First-principles data

Q: What does RPBE + transition-state theory with r2SCAN vibrations give for the Si adatom on Ni/Si-terminated MnP-type NiSi(010) (ideal cut) (remark: the same calculation in r2SCAN missed its lab check on pure metals' adatoms; its lowest form is Si on Ni's site plus Ni adatom; this ideal face wouldn't be stable in equilibrium)?
A: The log10 of the defect diffusion coefficient along [100] in cm²/s at 300 °C is -7.2.